Computed values

compound	space group	system	theory	remark	result
freestanding (100)-oriented antipolar Pbca ZrO₂ thin film with a thickness of 6 cation layers	-	1 adsorbed HCl per face per 27 Å² surface unit cell, indices based on a 10.1 × 5.3 × 5.1 Å unit cell	HSE06 on r²SCAN+rVV10 geometries	this method missed its lab check; sensitive to the arrangement of H; the k-mesh can miss a band edge	depth of the bulk valence band maximum below the average of the two surface vacuum levels 9.17 eV
bare W(110)	-	reaction [C2H5S]* + Mo(CO)6 → [C2H5S]Mo(CO)5* + CO at a full inhibitor layer of ethanethiol (bound by EtSH → C2H5S* + ½ H2; 6.1 per nm²), 1.48 nm² cell	optB88-vdW//r²SCAN+rVV10	not checked against measurements; from a constrained structure, not a true saddle	ETS relative to the separated reactants 4.18 eV; surface reaction barrier starting from the adsorbed state 4.63 eV
α-quartz SiO₂	P3₂21, #154	Re_Si center, energetically preferred configuration in each charge state	DD-r²SCAN	not checked against measurements	(+1/0) charge transition level above the VBM 5.48 eV; pressure coefficient of ε(+1/0) − EV 48 meV/GPa; pressure derivative of the (+1/0) level depth below the conduction-band minimum 81 meV/GPa
gaseous AlEt2Cl	-	-	PBE0-D3(BJ)	-	d_Al-C (central atom-ligand bond) 1.952 Å; d_Al-Cl (central atom-ligand bond) 2.116 Å; intrinsic atomic orbital charge on the central Al 1.09 e; net atomic charge of the central aluminum atom by Bader partitioning 2.29 e
zinc-blende AlAs	F4̄3m, #216	W_Al center, q = +1, S = 2/2, without phonon–carrier scattering, n_def = 1×10²⁰ cm⁻³	r²SCAN + T-matrix and Boltzmann transport	this method missed its lab check on dopants that give free carriers; the defect's scattering is probably a little low; leaves out scattering by the defect's spin or reorientation	reduction in lattice thermal conductivity at room temperature 70 %; increase in thermal resistivity at room temperature 23 m K/kW
the aqueous cleavage of the Si-O bond of Si(CH3)2-O in the ring Si(CH3)2O(SiH2O)2 (a cluster model of a low-k organosilicate) by water	-	3 further explicit waters, in pure water, direct path with no adduct	ωB97M-V/SMD//B3LYP-D4	this method missed its lab check	relative Gibbs energy of the pre-reactive complex (25 °C, separated reactants as zero) 25.4 kJ/mol; ΔG(separated reactants → TS, 25 °C) for concerted Si–O bond formation and cleavage with 4 H transfers 131.5 kJ/mol; relative Gibbs energy of the post-reaction complex (25 °C, separated reactants as zero) 12.2 kJ/mol
the gas-phase ligand exchange MoO2Br2 + SiH2Cl2 → MoO2BrCl + SiH2BrCl	-	-	transition-state theory with Eckart tunneling on ωB97M-V//ωB97X-D3(BJ)	not checked against measurements	log₁₀[k∞(100 °C)/(cm³ molec⁻¹ s⁻¹)] -30.1; log₁₀[k∞(200 °C)/(cm³ molec⁻¹ s⁻¹)] -26.9; log₁₀[k∞(300 °C)/(cm³ molec⁻¹ s⁻¹)] -24.8; log₁₀[k∞(400 °C)/(cm³ molec⁻¹ s⁻¹)] -23.3
4-atom aluminum nucleus on the graphene surface	-	lowest-energy non-flat-lying structure	r²SCAN+rVV10	-	min. d(Al–Al), intracluster 2.52 Å; closest contact with a surface C atom 2.41 Å; sum of the Bader charges of the cluster atoms 0.40 e; sum of the Hirshfeld spin moments of the cluster atoms 1.5 Bohr magnetons; metal–support adhesion energy of the whole cluster, with the free cluster held in its adsorbed shape (positive if bound) 0.53 eV
solid Ti(C4H10Se)2Cl4 (C4H10Se has SMILES CC[Se]CC)	-	molecular crystal, sp. gr. P21/c, Z(primitive) = 4	PBE0-D4//rev-vdW-DF2	the same calculation in rev-vdW-DF2 missed its lab check on differences between like compounds	electronic sublimation energy (no vibrational corrections) 119.5 kJ/mol; molar enthalpy of sublimation at T = 298 K, taken as the electronic sublimation energy minus 2RT 114.5 kJ/mol; change in D4 dispersion energy on sublimation (static, gas minus crystal) 117.1 kJ/mol
monoclinic HfO₂	P2₁/c, #14	(Hᵢ–Nᵢ) defect complex, charge +1, spin 1/2, about C1 symmetry, nucleus: O with 1 N at 1.35 Å and 3 Hf at 2.17 to 2.33 Å, 1.35 Å from the atom with the most spin	PBEsol on HSE06 geometries	this charge is never the stable one	¹⁷O isotropic hyperfine coupling constant -10.1 MHz; anisotropic ¹⁷O hyperfine coupling constant b (A∥ = a + 2b) -31.4 MHz; ¹⁷O nuclear quadrupole coupling e²Qq/h -10.2 MHz; N↑ − N↓ in the atom's Voronoi cell 0.175 electrons
aluminum and tantalum co-doped Hf₀.₅Zr₀.₅O₂, antipolar orthorhombic phase (Pbca), at 6.25% and 6.25% of cation sites, respectively	-	cell and ions relaxed to zero stress, single Hf₁₄Zr₁₄Al₂Ta₂O₆₄ SQS cell	r²SCAN+rVV10	-	ECN of Ta 6.7; average length of bonds to Ta 2.045 Å; ECN of O 3.4; average length of bonds to O 2.118 Å
clean RuAl(110) surface	-	C atom (in C10H9Co2O4; bonded to C and 2 Co, and to 2 Ru of the surface) of reacted dicobalt hexacarbonyl tert-butylacetylene (split into C10H9Co2O4 (on Al and Ru), 2 × CO (on Ru) and H (on Ru)), coverage = 1.00/nm2	r²SCAN ΔSCF on r²SCAN+rVV10 geometries	not checked against measurements; other products may be lower	core-level C 1s binding-energy shift (relative to C bonded to H, C and 2 Co in gaseous CCTBA, after adding the adsorbate-free surface's work function) -1.38 eV; initial-state part of the C 1s shift (relative to C bonded to H, C and 2 Co in gaseous CCTBA, after adding the adsorbate-free surface's work function) 0.77 eV; final-state (screening) part of the C 1s shift (relative to C bonded to H, C and 2 Co in gaseous CCTBA, after adding the adsorbate-free surface's work function) -2.15 eV
clean TiN(100) surface	-	reaction [C4H7O]* + RuCp2 → C5H5* + [C4H7O]Ru(C5H5)* (RuCp2 = bis(cyclopentadienyl)ruthenium) at a full inhibitor layer of butanal (bound by butanal → C4H7O* + ½ H2; 5.6 per nm²), 1.78 nm² periodic slab, gas held at 10 Pa	transition-state theory on optB88-vdW//r²SCAN+rVV10	not checked against measurements; from a constrained structure, not a true saddle; with estimated vibrations	log10 of the surface reaction rate constant relative to the adsorbed state, k in s⁻¹, T = 250 °C -41.5
initially bare Si0.5Ge0.5(100), with buckled dimers (p(2×2)), after adsorbing 4.9 Br per nm²	-	reaction HBr(g) → Br(surface) + 1/2 H2(g), A = 1.23 nm² per surface cell	rev-vdW-DF2//r²SCAN+rVV10	r2SCAN+rVV10 missed its lab check on metals; one random arrangement of the alloy	average ΔE of reaction over the coverage range from zero to the present coverage -1.52 eV
BAs	F4̄3m, #216	substitutional Bi solute on the As site at a coherent (111) twin boundary, rotation-type twin, total supercell charge 0	r²SCAN (VASP)	-	Bader charge of Bi at the site nearest the fault plane 0.3 e; closest bismuth–boron contact at the position nearest the plane of the fault 2.266 Å; off-center displacement of Bi at the site closest to the fault plane 0.01 Å; QTAIM charge of Bi at a site remote from the fault 0.3 e; distance from Bi to its nearest B neighbor in the bulk-like region far from the fault 2.263 Å; off-site shift Δr(Bi) at a site remote from the fault 0.00 Å
monoclinic Ga₂O₃	-	C_O center, 3-coordinate O site, mean O–Ga bond length 1.87 Å, spin-only moments 1 μB (charge +5) and 0 μB (charge +4)	HISS	it has rearranged away from the named sites; the same atoms are lower as another defect; an unsure charge correction; this method missed its lab check	(+5/+4) charge transition level above the VBM 1.23 eV; (+5/+4) charge transition level below the CBM 4.16 eV
alpha-SnO	-	Ta_Sn center	DFT-HSE06	-	dNN(Ta–O) at q = +2 1.94 Å; off-centre displacement of the Ta atom at charge +2 0.32 Å; dNN(Ta–O) at q = +1 1.95 Å; off-centre displacement of the Ta atom at charge +1 0.45 Å
CH₃I adsorbed on the Si-terminated (101̄1) surface of hexagonal MoSi₂	-	-	rev-vdW-DF2	this method missed its lab check on binding energies	adsorption free energy in the harmonic approximation at 200 °C and 10 Pa 0.59 eV; adsorption free energy in the harmonic approximation at 300 °C and 10 Pa 0.80 eV; adsorption free energy in the harmonic approximation at 400 °C and 10 Pa 1.01 eV
gaseous Si(nPr)F2⁻	-	singlet, anion of: difluoro(propyl)silicon	ωB97X-D3(BJ)	-	zero-point energy correction 2.672 eV
initially bare Cu(100), after adsorbing 3.9 O per nm²	-	reaction H2O(g) → O(surface) + H2(g), 1.01 nm² cell	rev-vdW-DF2//r²SCAN+rVV10	r2SCAN+rVV10 missed its lab check	average ΔE of reaction over the coverage range from zero to the present coverage 0.37 eV
layered hexagonal (held flat) ZnO with uncompensated vacancies on 4.17% of the O sites	-	fully relaxed Zn₄₈O₄₆ supercell	DFT-r2SCAN	not checked against measurements	lattice constant a 3.392 Å; c 4.494 Å
interstitial H in amorphous In-Ga-Zn oxide (In:Ga:Zn = 5:1:6)	-	charge -1, as a hydroxyl whose O is bonded to Zn at 2.14 Å, In at 2.20 Å, In at 2.40 Å, with the next O 1.61 Å from H	DFT-r2SCAN	a learned potential made the glass; this method's wavenumbers just missed their lab check	harmonic vibrational frequency of the O-H stretch 2966 cm⁻¹; oxygen–hydrogen bond length 1.002 Å; H Bader charge 0.59 e
the aqueous reaction SiF(OSiH3)3 + H2O2 → SiF(OOH)(OSiH3)2 + SiH3(OH)	-	undissociated molecules at 1 mol/L in pure water, no explicit solvent	ωB97M-V/SMD//B3LYP-D4	checked against only a few measurements	change in Gibbs energy on reaction at 25 °C 34.8 kJ/mol; change in electronic energy on reaction 36.2 kJ/mol
water-induced Sc–O bond scission in aqueous Sc(OH)₂(H₂O)-OSc(OH)₂(H₂O) (a molecular model of Sc₂O₃)	-	hydrolysis in pure H₂O, 3 explicit waters in addition to the reactants	ωB97M-V/C-PCM//B3LYP-D4	this method missed its lab check; includes the metal's uptake of water; the metal may hold too few waters; forms with a further bridge, which can be much lower, were left out	relative Gibbs energy of the pre-reactive complex (25 °C, separated reactants as zero) -68.5 kJ/mol; ΔG‡ (Sc–O cleavage, 25 °C, vs. separated reactants) -20.7 kJ/mol; relative Gibbs energy of the post-reaction complex (25 °C, separated reactants as zero) -50.8 kJ/mol